DFT results

* bare Ru(0001) surface, surface Ru atom (bonded to 9 Ru, and to Si and Cl of the adsorbate; 0.2 Å above the adsorbate-free surface's top heavy atom; one of 3 alike) beside reacted Si2Cl6 (split into ClSi (on Ru), 3 × Cl (on Ru) and Cl2Si (on Ru)), surface concentration Γ = 0.99 nm⁻²: r2SCAN ΔSCF on r2SCAN+rVV10 geometries (remark: its lab check passed, but had no case like this; other products may be lower) core-level Ru 3d5/2 binding energy (from the Fermi level, calibrated to one measured line) 279.72 eV, core-level Ru 3d5/2 binding-energy shift (relative to the substrate's own line) -0.28 eV, initial-state part of the Ru 3d5/2 shift (relative to the substrate's own line) -0.25 eV, final-state (screening) part of the Ru 3d5/2 shift (relative to the substrate's own line) -0.03 eV
* bare RuAl(110), surface Ru atom (bonded to 6 Al and 4 Ru, and to C and Al of the adsorbate; 0.2 Å above the adsorbate-free surface's top heavy atom) beside intact adsorbed AlEt3, coverage 1.00 per nm²: PBEsol ΔSCF on r2SCAN+rVV10 geometries (remark: its lab check passed, but had no case like this; its calibration, in a metal, may not carry over) core-level Ru 3d5/2 binding energy (from the Fermi level, calibrated to one measured line) 278.91 eV